With rev-vdW-DF2, we obtain for adsorbed N2O on Mo(110) with preadsorbed CO at 10.7 per nm² (1.12 nm² cell) (remark: an adsorbed state may be short-lived) a q_ads (Bader) of -1.51 e, a work function change upon adsorption, ΔΦ of 0.04 eV and an ω_max of the adsorbate (harmonic) of 1136 cm⁻¹.

With r2SCAN+rVV10, we obtain for an initially uncovered monoclinic-phase WO3 (001) facet following adsorption of 3.7 HBr per square nanometre (1.08 nm² cell) (remark: from a provisional projection) a back-bond strength as mean ICOHP before modification, W–O bonds that stay intact at surface W bonding to 1 added Br of -7.78 eV and a mean ICOHP of remaining tungsten–oxygen back bonds after the modification at surface W attached to 1 added Br of -7.25 eV.

With RPBE, we obtain for Ge at the Σ7 (0001) twist grain boundary in hcp Ru (one solute atom per 1.33 nm²) (remark: only its sign in r2SCAN was checked against measurements) a Rice-Wang change in work of separation per solute atom, solute at its most stable site on either fracture surface (negative if embrittling) of -0.92 eV.

With HSE06//r2SCAN+rVV10, we obtain for a single Bi adatom on bare InP(110) (remark: the same calculation in r2SCAN+rVV10 missed its lab check on barriers) an activation energy for adatom hopping along the easiest direction of 0.349 eV and a hopping diffusion barrier E_hop along the next-easiest direction after the easiest of 0.998 eV.